DFT results

With PBEsol, we obtain for Ca3NiTi8F40 (space group P1) a compression modulus of 23 GPa.
With r2SCAN, we obtain for Er2RuZn3 (space group R-3m, no. 166) a compression modulus of 107 GPa.
Calculations on BaMg2Cl6 (space group P-31m, no. 162) with r2SCAN+rVV10 yield a compression modulus of 35 GPa.
With r2SCAN, we obtain for AcN2 (space group C2/c, no. 15) a compression modulus of 102 GPa.
Calculations on Li2Pd2Al (space group R-3m, no. 166) with r2SCAN+rVV10 yield a compression modulus of 90 GPa.
Calculations on Ca16Zr15WO48 (space group P-1, no. 2) with PBEsol yield a compression modulus of 161 GPa.
With r2SCAN+rVV10, we obtain for SrPb3S4 (space group Pm-3m, no. 221) a compression modulus of 59 GPa.
Calculations on Mg2PtGa (space group P63/mmc) with r2SCAN+rVV10 yield a compression modulus of 100 GPa.
With r2SCAN+rVV10, we obtain for Mg2CdS3 (space group Cc, no. 9) a compression modulus of 61 GPa.
Calculations on TcZn15Sn16Sb16P16 (space group P1) with r2SCAN+rVV10 yield a compression modulus of 61 GPa.
Calculations on Zr6C5O (space group C2/m, no. 12) with r2SCAN yield a compression modulus of 228 GPa.
With r2SCAN+rVV10, we obtain for SrCoGe3 (space group I4mm, no. 107) a compression modulus of 91 GPa.